Simulation summary

Within DFT (r2SCAN), a Ga atom (bonded to 4 O; 2.46 Å from the defect) at interstitial H (charge -1; as a hydroxyl; nearest metals Ga at 2.5 Å, Zn at 2.5 Å, In at 2.7 Å, Zn at 3.0 Å and In at 3.1 Å) in InGaZnO4 in a low-density amorphous state at 5.24 g/cm³ (remark: such values missed their lab check; a learned potential made the glass; it may ionize in a larger cell; metals trap two of the electrons, and in HSE06 such forms are almost never as stable as charge +1; includes a lasting rearrangement of the glass) is found to have a quadrupole coupling C_Q of ⁷¹Ga of -12.8 MHz and a field-gradient asymmetry η of 0.70.